Calculated properties

## monoclinic In2Ga3P5 [C2, no. 5], neutral point defect P_i, 30-atom simulation cell
DFT (r2SCAN) results
net spin magnetisation per cell: 1 μ_B
maximum local spin moment: 0.220 μ_B

## monoclinic PbSnSSe [P2_1/m, no. 11], (010) slab, 6.3 Å slab
DFT (LDA) results
ionization potential: 4.80 eV

## orthorhombic NbWSSe3 [Pmn2_1, no. 31]
HSE06+D3(BJ) results
remark: doubtful: it includes the strain energy of another functional's geometry
formation energy from the elements: -0.86 eV/atom

## monoclinic TeSO4 [Cc, no. 9], neutral point defect Li_i, 24-atom simulation cell, with respect to the elemental phases
hybrid DFT (HSE06) results
E_f: -1.03 eV

## tetragonal Mg2YSi2 [P4/mmm, no. 123], neutral point defect Si_Mg (site 2 of 2), 30-atom simulation cell
vdW-DF3-opt2 results
mean density of states in a window of roughly ±0.4 eV centred on E_F: 0.385 states/eV per atom

## NiAs-type magnesium selenide, neutral point defect V_Se, 36-atom simulation cell
DFT (LDA) results
calculated largest spacing between adjacent energy levels near the Fermi level: 0.960 eV
calculated gap between the highest occupied and lowest unoccupied levels: 0.960 eV
experimental value: undoped MgSe (zinc blende, F-43m): band gap 4.05 eV (300 K)

## LaTaO4 [I41/a], (101) surface, 9.7 Å film
HSEsol results
electron affinity (EA): 0.89 eV

## monoclinic Sn2GeSi [Cm, no. 8], neutral point defect V_Sn (next to 3 Ge and 1 Sn), 24-atom simulation cell, with respect to the elemental phases
r2SCAN+SOC results
remark: doubtful: it includes the strain energy of another functional's geometry
E_f: 2.51 eV

## orthorhombic Ta3O7F [Cmmm, no. 65], (010) slab, 16.0 Å slab
hybrid DFT (HSE06) results
calculated direct gap E_g,dir: 4.125 eV

## monoclinic AsP3 [Pm, no. 6], ultrathin sheet, 1 monolayer
r2SCAN+D3(BJ) results
remark: doubtful
electron affinity (EA): 3.98 eV

## tetragonal Ti2Co2In [P4/mbm, no. 127], (101) slab, 10.7 Å slab
r2SCAN+rVV10 results
remark: doubtful: it includes the strain energy of another functional's geometry
surface energy γ: 2.24 J/m^2

## orthorhombic Au2ZnAl2 [Pmmn, no. 59], (010) slab, 4.3 Å slab
DFT (r2SCAN) results
WF: 4.45 eV

## monoclinic Sr3Al2As4 [C2/c, no. 15], point defect Ni_Al, substitution level 1/8
HSEsol results
calculated gap between the highest occupied and lowest unoccupied levels: 0.394 eV
net spin magnetisation per cell: 1 μ_B
maximum local spin moment: 1.168 μ_B

## InAl4As3Sb2 [C2], (100) surface, 4.7 Å film
hybrid DFT (HSE06) results
ionization potential: 5.03 eV

## hexagonal GdCuO2 [P6_3/mmc, no. 194], point defect Zr_Gd, substitution level 1/8
hybrid DFT (HSE06) results
remark: doubtful: the run may have ended in a false, metastable or unconverged electronic or spin state
calculated largest spacing between adjacent energy levels near the Fermi level: 3.201 eV
calculated gap between the highest occupied and lowest unoccupied levels: 0.000 eV
net spin magnetisation per cell: 49.5 μ_B

## orthorhombic Ba5SbP2 [Fmmm, no. 69], point defect Te_P, substitution level 1/8
DFT (r2SCAN) results
energy of substitution: -0.45 eV

## tetragonal CaMnNiP2 [I-4m2, no. 119], (100) slab, 5.7 Å slab
DFT (LDA) results
WF: 4.19 eV

## C15 TiCr2, point defect Ca_Cr, substitution level 1/16
hybrid DFT (HSE06) results
mean density of states in a window of roughly ±0.4 eV centred on E_F: 0.634 states/eV per atom

## Ca2AgIn, film, in (100) orientation,, parent-cubic {110} orientation, with a thickness of about 10 Å
AM05 results
calculated VBM–CBM gap: 0.00 eV

## MoNi2Zn, film, in (110) orientation,, thickness: approx. 7 Å
HISS results
calculated VBM–CBM gap: 0.00 eV

## monoclinic Pb3CdSnTe5 [Cm, no. 8], (010) slab, 6.7 Å slab
DFT-PBEsol results
surface energy γ: 0.43 J/m^2

## B2CS [I-42d]
HSEsol results
calculated VBM–CBM gap: 2.13 eV

## cubic Laves phase LaAl2 [Fd-3m], Ga substituting for Al, 1 in 16
vdW-DF3-opt1 results
remark: doubtful: it includes the strain energy of another functional's geometry
energy of substitution: -0.15 eV

## orthorhombic La2Pd3ZnGe4 [C222, no. 21], point defect In_Ge (site 2 of 3), substitution level 1/12
hybrid DFT (HSE06) results
mean density of states in a window of roughly ±0.4 eV centred on E_F: 0.330 states/eV per atom